- MgPt4ZnAl2 [R-3m]: r²SCAN (remark: elastically unstable) elastic constant (C11) 262 GPa, elastic constant (C12) 164 GPa, elastic constant (C13) 125 GPa, elastic constant (C33) 296 GPa, elastic constant (C44) 12.4 GPa, elastic constant (C14) -52.3 GPa